Computed values

Rb2Pb2Si4O11 (C2)
functional: r2SCAN, of the electrons alone, at long wavelengths
refractive index: 1.670
birefringence: 0.074

LuAlF6 (Pn-3)
functional: r2SCAN, of the electrons alone, at long wavelengths
refractive index: 1.397
birefringence: 0.000

KMgP (P4/nmm)
functional: r2SCAN, of the electrons alone, at long wavelengths
refractive index: 2.311
birefringence: 0.223

VRuAs (F-43m)
functional: r2SCAN, of the electrons alone, at long wavelengths
refractive index: 5.044
birefringence: 0.000

NaLiV2O6 (C2/c)
functional: r2SCAN, of the electrons alone, at long wavelengths
refractive index: 1.857
birefringence: 0.190

Al2TeO6 (P-31m)
functional: r2SCAN, of the electrons alone
refractive index: 1.933
birefringence: 0.008

defect chalcopyrite HgAl2S4
functional: r2SCAN, of the electrons alone, at long wavelengths
refractive index: 2.295
birefringence: 0.088

AgCa2LaS4 (Cmmm)
functional: r2SCAN, of the electrons alone, at long wavelengths
refractive index: 2.370
birefringence: 0.048

InPaO4 (R-3m)
functional: r2SCAN, of the electrons alone, at long wavelengths
refractive index: 2.332
birefringence: 0.030

niobium dioxide fluoride (NbO2F) (P-6m2)
functional: r2SCAN, of the electrons alone
refractive index: 1.969
birefringence: 0.465

PdV2O6 (P-1)
functional: r2SCAN, of the electrons alone, at long wavelengths
refractive index: 2.841
birefringence: 0.429

TlVO2(TeO3) (Pna21)
functional: r2SCAN, of the electrons alone, at long wavelengths
refractive index: 2.246
birefringence: 0.067

Sc2TiO5 (Cmcm)
functional: r2SCAN, of the electrons alone, at long wavelengths
refractive index: 2.108
birefringence: 0.065

strontium hydroxide fluoride (Sr(OH)F) (Pmn2_1)
functional: r2SCAN, of the electrons alone, at long wavelengths
refractive index: 1.514
birefringence: 0.025

Ho2Ge2O7 (Fd-3m)
functional: r2SCAN, of the electrons alone, at long wavelengths
refractive index: 2.018
birefringence: 0.000

SrAlSiH (P3m1)
functional: r2SCAN, of the electrons alone, at long wavelengths
refractive index: 3.359
birefringence: 0.356

LiMgPS4 (I-4)
functional: r2SCAN, of the electrons alone, at long wavelengths
refractive index: 1.969
birefringence: 0.001

LiNpO4 (R-3m)
functional: r2SCAN, of the electrons alone
refractive index: 2.847
birefringence: 1.110

CsLiWO4 (P63)
functional: r2SCAN, of the electrons alone, at long wavelengths
refractive index: 1.581
birefringence: 0.006

CaBiO2Cl (P2_1/m)
functional: r2SCAN, of the electrons alone, at long wavelengths
refractive index: 1.944
birefringence: 0.150

RhAsS (P2_13)
functional: r2SCAN, of the electrons alone
refractive index: 4.109
birefringence: 0.000

niobium oxydiiodide (NbOI2) (C2)
functional: r2SCAN, of the electrons alone
refractive index: 2.491
birefringence: 0.694

cadmium pyroborate (Cd2B2O5) (P-1)
functional: r2SCAN, of the electrons alone, at long wavelengths
refractive index: 1.800
birefringence: 0.108

RbLiWO4 (P6_3)
functional: r2SCAN, of the electrons alone, at long wavelengths
refractive index: 1.580
birefringence: 0.000